Calculated properties

Cl-covered Ge(111), reaction GeH2(g) + Cl* → GeH2Cl* (insertion in a surface bond) at a surface Ge atom, 1.25 nm² cell
functional: r2SCAN+rVV10
remark: other bonds change too
zero-point correction to the adsorption energy before reaction: 0.14 eV
zero-point correction to the reaction energy (from the separated reactants to the product): 0.16 eV

Si(110) surface with all other surface sites capped by H, reaction PCl3(g) → PCl2* + Cl* (dissociative adsorption) at two bonded surface atoms (bare Si and bare Si), cell cross-section 1.25 nm² parallel to the surface
functional: r2SCAN+rVV10
zero-point correction to the adsorption energy before reaction: 0.05 eV
zero-point correction to the reaction energy (from the separated reactants to the product): 0.05 eV

amorphous HfO2 with 6.7 OH per nm², etch step HBr(g) → Br (held as an anion, near the surface but with no covalent bond to it) + H (on 1 O) (HBr splitting its H-Br bond, starting over Hf and O), 1.19 nm² cell
functional: r2SCAN+rVV10
remark: one patch of a glass that a learned potential made
zero-point correction to the adsorption energy before reaction: 0.04 eV
zero-point correction to the reaction energy (from the separated reactants to the product): 0.14 eV

α-cristobalite SiO2(101) surface with 4.9 single silanol groups/nm², reaction O-Zr(C5H5)(NMe2)2* + NH2 → O-Zr(C5H5)(NMe2)(NMeCH2)* + NH3 (hydrogen abstraction by a radical; following O-H* + ZrCp(NMe2)3 → O-Zr(C5H5)(NMe2)2* + HNMe2; the grafted Zr is bonded to one O of the surface), calculated in a cell of 1.63 square nanometers
functional: r2SCAN+rVV10
remark: no other adsorption site was searched
zero-point correction to the adsorption energy before reaction: 0.05 eV